crystal & system & functional & remark & top-contact Schottky barrier for electrons minus that of the stoichiometric contact [eV] \\
\hline
orthorhombic (Pca2_1) Hf0.5Zr0.5O2(111) ferroelectric capacitor with Ru(0001) electrodes at zero bias & 6 cation planes thick, ordered alloy, hcp Ru strained to fit the film, abrupt single-domain model, polarization counted from cubic fluorite, with 1/2 H added for each outermost cation at its top interface, polarized toward the top interface & RPBE on r²SCAN+rVV10 geometries & not checked against measurements & -0.08 \\
orthorhombic (Pca2_1) Hf0.5Zr0.5O2(001) ferroelectric capacitor with Mo(110) electrodes at zero bias & 8 cation planes thick, ordered alloy, bcc Mo strained to fit the film, abrupt single-domain model, polarization counted from cubic fluorite, with W in place of all the outermost cations and 1 O added for each outermost cation at its top interface, polarized away from the top interface & LDA on r²SCAN+rVV10 geometries & not checked against measurements; the film became distorted at an interface & 0.57 \\
orthorhombic (Pca2_1) Hf0.5Zr0.5O2(001) ferroelectric capacitor with W(110) electrodes at zero bias & 8 cation planes thick, ordered alloy, bcc W strained to fit the film, abrupt single-domain model, polarization counted from cubic fluorite, with 1/6 O removed for each outermost cation at its top interface, polarized away from the top interface & LDA on r²SCAN+rVV10 geometries & not checked against measurements & -0.06 \\